First-principles data

We ran r2SCAN on HSE06 geometries on C_B–Mg_B in zinc-blende BN (charge -1, spin 1/2, about C1 symmetry, nucleus: B with 4 N at 1.50 to 1.58 Å, 2.36 Å from the atom with the most spin) (remark: this charge is never the stable one) and found that its CQ(¹¹B) is -0.41 MHz and its Voronoi spin population of the atom is 0.023 electrons.